DFT results

W₂RuPt (P4/mmm) by SOGGA -> lowest optical phonon frequency at Γ (imaginary shown as negative) 126.6 cm-1
RhLi₂Ga (P4/mmm) by PET-MAD-S 1.6 (machine-learned potential) -> lowest optical phonon frequency at Γ (imaginary shown as negative) 154.5 cm-1
Cd₂Hg₃STe₄ (Cm), -0.8% uniaxial strain along [010] by N12 -> lowest optical phonon frequency at Γ (imaginary shown as negative) 17.66 cm-1
BeHgS₂ (Cm), +1.5% biaxial strain in the (001) plane, other dimensions held by DFT-r2SCAN -> lowest optical phonon frequency at Γ (imaginary shown as negative) 23.50 cm-1, average high-frequency dielectric constant 6.699, n_avg (long-wavelength limit, mean over directions) 2.588
F (Cmce), at 1 GPa by DFT (LDA) -> lowest optical phonon frequency at Γ (imaginary shown as negative) 71.11 cm-1
Ga₂Al₂P₃As (P3m1) by DFT-PBEsol -> lowest optical phonon frequency at Γ (imaginary shown as negative) 54.61 cm-1
MgLuAlO₄ (Imma) by MACE-MPA-0 (machine-learned potential) -> lowest optical phonon frequency at Γ (imaginary shown as negative) 73.33 cm-1
AlTi₅ (P-6m2), at 10 GPa by DFT-HSE06 -> lowest optical phonon frequency at Γ (imaginary shown as negative) 95.02 cm-1
Ir5Pt (Cmmm), +2% biaxial strain in the (001) plane by DFT-PBEsol -> lowest optical phonon frequency at Γ (imaginary shown as negative) 90.73 cm-1
InGa₂P₃ (C222₁) by DFT-PBEsol -> lowest optical phonon frequency at Γ (imaginary shown as negative) 69.34 cm-1, average κL at 300 K 39.55 W/m·K, Tr(κL)/3 at 300 K with zero isotopic mass variance 40.77 W/m·K
CaPdNiP₂ (I-4m2), +1.2% uniaxial strain along [001] by DFT-PBEsol -> lowest optical phonon frequency at Γ (imaginary shown as negative) 105.8 cm-1
rock-salt InN (Fm-3m), +1.5% uniaxial strain along [110] by DFT-HSE06 -> lowest optical phonon frequency at Γ (imaginary shown as negative) 251.0 cm-1
Pd₂Ni (I4/mmm), +3% uniaxial strain along [001] by DFT-r2SCAN (remark: doubtful: the result may have an error that comes from the set-up or the analysis) -> lowest optical phonon frequency at Γ (imaginary shown as negative) -61.45 cm-1
CuZnIn (F-43m) by DFT-PBEsol -> lowest optical phonon frequency at Γ (imaginary shown as negative) 131.0 cm-1, λ 0.365, electron mean free path (EMFP) at 300 K 17.33 nm
Ga5As4P (Imm2) by PET-OMat-S (machine-learned potential) -> lowest optical phonon frequency at Γ (imaginary shown as negative) 62.87 cm-1
AgNO₃ (R-3c) by DFT-PBEsol -> lowest optical phonon frequency at Γ (imaginary shown as negative) 20.40 cm-1
MgZr₃N (Pmmm) by DFT-HSE06 -> lowest optical phonon frequency at Γ (imaginary shown as negative) 148.5 cm-1
MgMoSe₄ (P2/c) by DFT-r2SCAN -> lowest optical phonon frequency at Γ (imaginary shown as negative) 30.49 cm-1
FeSi-type RuSi (P213) by DFT-PBEsol -> lowest optical phonon frequency at Γ (imaginary shown as negative) 163.3 cm-1
GaBAsSb (Cc) by PET-OMAD-S (machine-learned potential) -> lowest optical phonon frequency at Γ (imaginary shown as negative) 85.11 cm-1
D022 VPt3 (I4/mmm) by MEAM (force field) -> lowest optical phonon frequency at Γ (imaginary shown as negative) 126.5 cm-1
BaLaH₅ (C2/c) by PET-MAD-S 1.6 (machine-learned potential) -> lowest optical phonon frequency at Γ (imaginary shown as negative) -164.3 cm-1
CdMgSSe (R3m), -1.5% biaxial strain in the (0001) plane by DFT-PBEsol -> lowest optical phonon frequency at Γ (imaginary shown as negative) 29.34 cm-1
ScMo₅ (C2/m), +0.75% biaxial strain in the (001) plane by SevenNet-0 (machine-learned potential) -> lowest optical phonon frequency at Γ (imaginary shown as negative) 51.46 cm-1